At the r2SCAN+rVV10 level, CaY2Te4 [Cmcm] shows a n(Y 4d) per atom summed over filled states of 1.8, a n(Te 5s) per atom summed over filled states of 1.7, a VBM-referenced center of mass of the occupied Te 5s partial DOS of -10.60 eV, a n(Te 5p) per atom summed over filled states of 4.8 and a VBM-referenced center of mass of the occupied Te 5p partial DOS of -2.16 eV.
At the r²SCAN level, ScTi4Fe5 [P4/mmm] shows a N(EF) of 0.21 per eV per atom.
At the r2SCAN+U+rVV10 level, Cu2SbBr6 [C2/m] shows a N(EF) of 0.38 per eV per atom.
According to r²SCAN, Ac6BiO12 [R-3] has a Curie point Tc of 76 K, a MFA critical temperature Tc of 109 K, a Curie–Weiss θ of 109 K and an energy width of the spin-wave spectrum of 704 meV.